DFT results

According to HSE06 (partly with r²SCAN force constants) + T-matrix and Boltzmann transport, vanadium replacing Si in 4H-SiC (4H structure, k site of the Si sublattice, defect charge -1, 2 unpaired spins, 1E20 defects/cm3, scattering by free electrons and holes omitted, mean over crystal directions) (remark: the same calculation in r2SCAN missed its lab check on dopants that give free carriers; the defect's scattering is probably a little low; leaves out scattering by the defect's spin or reorientation; from a small supercell, whose images affect the defect strongly) has a phonon thermal conductivity at 200 K of 410 W m-1 K-1, a phonon thermal conductivity at 400 K of 167 W m-1 K-1 and a phonon thermal conductivity at 600 K of 111 W m-1 K-1.